Simulation summary

PbCaF4 (P4/mmm) | PET-MAD-S 1.6+D3(BJ) (machine-learned potential) | G_Hill: 30.52 GPa | Hill-averaged Young's modulus: 81.06 GPa | second-order elastic constant C11: 114.5 GPa | second-order elastic constant C12: 59.54 GPa | second-order elastic constant C13: 54.57 GPa | second-order elastic constant C33: 142.8 GPa
Eu2Cu2SiGe (P-6m2) | PBEsol+U | magnetization M: 2.36 μB/atom